a-InGaZnO4 model prepared by cooling at 3 K/ps, O atom (bonded to 1 In, 2 Ga and 1 Zn; 2.79 Å from the defect) at interstitial H (charge +1; as a hydroxyl; nearest metals Ga at 2.5 Å, Zn at 2.7 Å, Zn at 2.7 Å, In at 2.8 Å and Zn at 2.8 Å) | LAK on r²SCAN geometries (remark: such values missed their lab check; a learned potential made the glass) | quadrupole coupling C_Q of ¹⁷O -1.81 MHz